{"formula": "gaseous Mn(Me-amd)2", "case": "Me-amd: N,N'-dimethylacetamidinato", "xc": "PBE0-D3(BJ)", "shortest Mn-N distance (centre to ligand) [Å]": 2.104, "longest Mn-N distance (centre to ligand) [Å]": 2.109, "intrinsic atomic orbital charge on the central Mn [e]": 1.29, "Bader charge on the central Mn [e]": 1.41}